DFT results

Calculations on the reaction of adsorbed AlH(CH3)2Cl with adsorbed Cu to form adsorbed AlH(CH3)Cl and adsorbed Cu(CH3) on the Al-terminated (001) surface of θ-phase CuAl2 with RPBE//rev-vdW-DF2 (remark: this method puts whole depositions too far uphill; an adsorbate has partly split; the surface itself rearranges) yield a ΔE_rxn (species adsorbed separately) of -0.21 eV.